Calculated properties

1. PuTiBr6 (C2/m): r²SCAN+U+rVV10 effective density of states at the valence band edge at 300 K 1.5e+21 cm^-3, E(VB) − E(VB−1) in the spin channel of the valence-band maximum 0.15 eV, depth of the opposite-spin valence-band top below the VBM 1.43 eV
2. FeRuAl2 (P2/m): r²SCAN B_0 162 GPa
3. Mn2AuN (P21/m): r²SCAN highest spin moment in any atom-centred sphere 3.54 Bohr magnetons
4. Mg2PuN3 (Pnma): r²SCAN number of electrons in occupied 6d states per Pu atom 1.9, centre of gravity of the occupied Pu 6d states with respect to the top of the valence band -3.95 eV, number of electrons in occupied 5f states per Pu atom 5.1, centre of gravity of the occupied Pu 5f states with respect to the top of the valence band -1.34 eV, number of electrons in occupied 2p states per N atom 4.2, centre of gravity of the occupied N 2p states with respect to the top of the valence band -2.92 eV